Within HISS, Ti6PtSn (Pm-3) is found to have an electronic DOS in a window of about ±0.4 eV centered on the Fermi energy of 0.461 states/eV per atom.